Simulation summary

gaseous TiCpCl3 | PBE0-D3(BJ) | dipole moment: 4.38 D | HOMO level: -7.89 eV | calculated HOMO-LUMO energy gap: 5.03 eV | zero-point energy (ZPE): 235.6 kJ/mol | S⦵(298 K): 400 J/(mol K) | harmonic ν̃ of the most intense IR band: 447 1/cm